Simulation summary

1. Cl-capped (001) face of silicon with 2×1 periodicity, band of the Ge-Si stretch of Si bonded to three Cl and Ge (mixed with the skeletal bend at Si bonded to three Cl and Ge; symmetric Si-Cl stretch of Cl bonded to Si; one mode per cell) at the reacting site after the step SiCl2(g) + Cl* → SiCl3* (at a surface Ge atom next to Si), A$_{cell}$ = 2.4 nm²: GGA-PBEsol (remark: not checked against measurements; the product may have lower forms) infrared intensity (per cell, field normal to the surface) 0.4 km/mol
2. SiO$_2$(101) (α-cristobalite, 4.9 single silanols/nm²), band of the scissor of CH2 bonded to C and Si (one mode per cell) at the reacting site after the step O-H* + Si(nPr)Cl3 → O-Si(nPr)Cl2* + HCl, A$_{cell}$ = 1.6 nm²: GGA-PBEsol (remark: not checked against measurements; the product may have lower forms; rough, from few k-points) infrared intensity (per cell, summed over both in-plane directions) 1.2 km/mol
3. β-Si$_3$N$_4$(0001) with 6.0 NH$_2$/nm² and 6.0 NH/nm², band of the N-H stretch of hydrogen-bonded NH2 bonded to Hf and Si (one mode per cell) at the reacting site after the step N-HfCl3* + NH3 → N-HfCl2(NH2)* + HCl (earlier: HfCl4 binds at N-H and loses Cl as HCl), A$_{cell}$ = 1.5 nm²: rev-vdW-DF2 (remark: not checked against measurements; the product may have lower forms) infrared intensity (per cell, field normal to the surface) 19 km/mol
4. hydroxylated monoclinic HfO2(-111), with 2.3 terminal OH and 2.3 bridging OH per nm², band of the antisymmetric deformation of CH3 bonded to C (2 modes per cell) at the reacting site after the step O-H* + ZnEt2 → O-ZnEt* + C2H6, 1.3 nm² cell: rev-vdW-DF2 (remark: not checked against measurements; the product may have lower forms) infrared intensity (per cell, field normal to the surface) 1.3 km/mol
5. otherwise H-terminated Ge(110), band of the bend of GeH bonded to three Ge (4 modes per cell) at the reacting site before the step H2S(g) → SH* + H* (at two bonded surface atoms (bare Ge and bare Ge)), A$_{cell}$ = 1.4 nm²: GGA-PBEsol (remark: not checked against measurements) infrared intensity (per cell, field normal to the surface) 1.7 km/mol
6. AlN(0001) with Al on-top site coverages θ(NH$_2$) = 0.75 and θ(NH$_3$) = 0.25, band of the antisymmetric deformation of NH3 bonded to Al (mixed with the scissor of NH2 bonded to Al; 7 modes per cell), A$_{cell}$ = 1.0 nm²: GGA-PBEsol (remark: not checked against measurements; the slab has an unscreened polarization field; rough, from few k-points) infrared intensity (per cell, summed over both in-plane directions) 27 km/mol